[r2SCAN meta-GGA] the Σ33 (554)[1-10] symmetric tilt grain boundary in bcc W (remark: not checked against measurements): work of separation to the crystal's plain, relaxed faces = 5.06 J/m², work of cleaving the perfect crystal on the boundary's planes = 7.83 J/m²